Calculated properties

Within HSE, a (001)-oriented tetragonal Nb2VO6 surface (P4_2/mnm) (terminated by a half-occupied layer of VO2, with NbO2 beneath, from the bulk band edges) is found to have an electron affinity of 3.16 eV.

Within HSE, the (110) surface of Na2Si2O5 (P21/c) (ending in O over Na2O3, from the bulk band edges) is found to have an electron affinity of 1.66 eV.

a (01-15)-oriented rhombohedral BaCa2V2O8 surface (R-3) (O-terminated, with O and O beneath, from the bulk band edges) was studied in HSE, where its electron affinity equals 2.83 eV.

The (110) surface of TiSn2O6 (P42/mnm) (ending in 3 O over Ti2Sn4O6, from the bulk band edges) was studied in r²SCAN, where its electron affinity equals 5.64 eV.